Calculated properties

| Compound | Symmetry | Functional | Theoretical electronic band gap [eV] |
|---|---|---|---|
| Ru5Ti3 | Im-3m | DFT-PBE | 0.0 |